DFT results

insertion channel of the In(CH3) + H3Si-Cl reaction
functional: OrbMol (a learned potential, on PBE0 structures)
binding energy (BE) of the intermediate complex: 14.54 kJ mol⁻¹
insertion barrier relative to separated reactants: 64.01 kJ mol⁻¹
overall reaction energy: -70.33 kJ mol⁻¹

Σ11(113) grain boundary in Mo (second structure) with C at interstitial site 1
functional: PET-MAD (a learned potential)
average segregation energy per defect: -1.76 eV
grain boundary excess energy: 1.52 J m⁻²
grain boundary excess volume: 0.206 Å

oxygen on two atomic layers of platinum supported on the (111) face of palladium (strain +4%)
functional: PET-MAD (a learned potential)
E_ads(O) at 1/4 ML: -2.35 eV
differential O adsorption energy from 1/4 to 1/2 ML: -1.77 eV
differential adsorption energy of oxygen on going from 1/2 to 1 monolayer: -0.788 eV
perpendicular stretch frequency ν_⊥ of O adatoms at 1/4 ML: 416 1/cm

Si hopping along Si⁰-Si¹⁺-O at a Si(110)/SiO2 interface, model C (entry 47: Si-Si 2.35 Å, Si-O-Si 141°) at +3.2% strain
functional: r2SCAN (CP2K, on a learned potential's structure)
form. energy w.r.t. the atom in c-Si: 4.40 eV
ΔE of the hop: -2.08 eV

(10-13) ruthenium grain boundary decorated with interstitial carbon in voids 1, 2 and 3
functional: LDA (SIESTA, unrelaxed, minimal basis)
RA: 0.5371 fΩ m²

Σ5(210) grain boundary in Cu with S in hole 1 and its roomy atom taken out and its tight atom taken out
functional: PET-MAD (a learned potential)
average segregation energy per defect: -1.13 eV
grain boundary excess volume: 1.75 Å

pathway for SiCl(CH3) insertion into the H3Si-NH2 bond
functional: OrbMol (a learned potential, on PBE0 structures)
insertion barrier relative to separated reactants: -19.74 kJ mol⁻¹
overall reaction energy: -191.95 kJ mol⁻¹

chemisorbed oxygen on Mo(110) dosed at 350 K with 3 L of O2
functional: BEEF-vdW (VASP)
E_ads of the last O atoms: -3.77 eV
average O adsorption energy: -3.93 eV

substitutional Sb on Si site 1 (1 Ge and 3 Si neighbors) in layer 4 of the a-Ti0.50(Si,Ge)0.50/Si0.5Ge0.5 interface (sample 21)
functional: r2SCAN
volume increase due to the dopant: 10.5 Å^3
remaining energy difference once the dopant is removed: 0.00048 eV
size of the volume change retained after the dopant is taken out: 0.54 Å^3

P_Si at the a-Ti0.33Si0.67/Si contact (plane 4, site 1, 4 Si neighbours, sample 3)
functional: a tunnelling model on HSE06+SOC
log₁₀(ρ_c in Ω·cm²): -9.50

substitutional Ga on Si site 1 (1 Ge and 3 Si neighbors) in layer 4 of the a-Ti0.33(Si,Ge)0.67/Si0.5Ge0.5 interface (sample 4)
functional: r2SCAN (VASP, unrelaxed)
bulk-to-site segregation energy: -0.413 eV
ΔΦ_Bn: 0.732 eV

O→O hop of Sb across Si⁴⁺ at the (111) Si/SiO2 interface (model A, site 7, θ(Si–O–Si) = 131°, 127°)
functional: PET-MAD (a learned potential)
form. energy w.r.t. the atom in c-Si: 4.12 eV
ΔE of the hop: 0.939 eV

H2(H3SiO)Si–OSiH3
functional: CCSD(T) at the basis limit
D(Si–O): 6.020 eV
reaction energy with an F atom: -0.910 eV
reaction energy with a CF radical: -1.786 eV

oxygen on a monolayer of Ir on Os on Ir(111) at -4.8% strain
functional: BEEF-vdW (Quantum ESPRESSO)
E_ads(O) at 1/4 ML: -1.20 eV
differential O adsorption energy from 1/4 to 1/2 ML: -0.594 eV
adsorbate-induced work function change at 1/4 ML: 0.68 eV
perpendicular stretch frequency ν_⊥ of O adatoms at 1/4 ML: 501 1/cm

boron diffusion via the Si⁰–Si²⁺–O pathway at a rough SiO2/Si(001) interface (entry 27: d(Si–Si) = 2.45 Å, ∠Si–O–Si = 142°)
functional: PET-MAD (a learned potential)
form. energy w.r.t. the atom in c-Si: 1.55 eV
ΔE of the hop: -0.00891 eV

In for Si in plane 2 (site 1, with 4 Si as neighbours) at a contact of amorphous Ti0.50Si0.50 on Si, sample 8
functional: PET-MAD (a learned potential, unrelaxed)
bulk-to-site segregation energy: 0.196 eV